First-principles data

We ran SOGGA on tetragonal HfZr$_{4}$Au (P4/mmm, #123) and found that its V/N is 21.0 Å^3/atom.
When cubic KPd$_{2}$H (Fd$\bar{3}$m, #227) is calculated with optB88-vdW (remark: without LO-TO splitting), the ω$_{max}$(Γ) is 1181 1/cm.
When monoclinic Sr$_{2}$HfZr$_{2}$O$_{8}$ (C2/m, #12) is calculated with HSE06, the formation enthalpy is -3.44 eV atom⁻¹.
We ran PBEsol on cubic AgCoP (F$\bar{4}$3m, #216) and found that its θ$_{D}$ from elastic constants is 264.3 K.
We ran HSEsol on monoclinic Li$_{2}$CuVS$_{3}$Se (Cm, #8) and found that its B$_{0}$ is 18 GPa.
When rhombohedral ordered Al$_{0.5}$Ga$_{0.5}$ (R$\bar{3}$m, #166) is calculated with HSE06, the computed band gap is 0.00 eV.
When monoclinic H$_{4}$CrO$_{2}$Br$_{2}$ (C2/m, #12) is calculated with HLE16, the net magnetization is 0.44 μB/atom.
We ran r2SCAN on triclinic LaPtO$_{4}$ (P$\bar{1}$, #2) and found that its V/N is 14.4 Å^3/atom.
We ran PBEsol on tetragonal AlZr (P4/nmm, #129) and found that its V/N is 19.0 Å^3/atom.
When rhombohedral ScTiFeRe$_{3}$ (R3m, #160) is calculated with r2SCAN, the V/N is 16.0 Å^3/atom.
We ran WC on Nb2Pt (I4/mcm) (at 6 GPa) and found that its density of electronic states g(E) within roughly 0.2 eV on either side of the Fermi level is 0.955 states/eV per atom.
We ran PBEsol on tetragonal InAl$_{2}$P$_{2}$Sb (I$\bar{4}$m2, #119) and found that its cell length a is 4.122 Å, its length of lattice vector c is 17.52 Å, its ρ$_{calc}$ is 3.934 g/cm^3 and its avg. NN distance r$_{NN}$ is 2.472 Å.
We ran HSE06 on W2OF8 (C2/m) (+1.2% biaxial strain in the (001) plane) and found that its computed E$_{g}$ (direct) is 1.181 eV.
We ran QSGW on tetragonal lithium aluminum disulfide (I$\bar{4}$2d, #122) and found that its computed E$_{g}$ (direct) is 5.731 eV.
When trigonal BaGaPO (P3m1, #156) is calculated with ωB97X, the computed band gap is 6.78 eV.
When rhombohedral ordered In$_{0.8}$Al$_{0.2}$P$_{0.2}$As$_{0.8}$ (R3m, #160) (-3% uniaxial strain along [11-20]) is calculated with PBEsol, the V/N is 26.1 Å^3/atom.